Formula  Space group  Functional  Remark  ΔH_mix from the Fm-3m end members Au and Pt [meV atom⁻¹]
L12 PtAu3  Pm-3m, no. 221  PBEsol  doubtful: it includes the strain energy of another functional's geometry  42.66